{"compound": "InGa3N3As", "space_group": "Cm", "method": "GFN1-xTB (tight binding)", "bulk modulus [GPa]": 79}